Simulation summary

KLaTi2O6 (#12); r²SCAN (remark: without LO-TO splitting); highest Γ-point phonon frequency 834 cm-1
RhGe2 (Pnnm); r²SCAN; E_f -0.28 eV atom⁻¹
Lu2AgSn (#225), at the lattice parameters of Y2AgSn; GGA-PBEsol; electrical resistivity at 300 K 72.7 μΩ cm
Sc5InN6 (Pmmm); GGA-PBEsol; atomic volume 11.4 A^3/atom
Cs2KAc3Te6 (#12); GGA-PBEsol (remark: doubtful); CBM effective mass 0.48 m₀
AuGe2 (#15); GGA-PBEsol; electrical resistivity at 300 K 16.2 μΩ cm
GaSc4N5 (#82); PET-MAD-S 1.6 (machine-learned potential); E_f -1.61 eV atom⁻¹
V4NiPd (#65); r²SCAN; longest V bond length in the first coordination shell 2.853 Å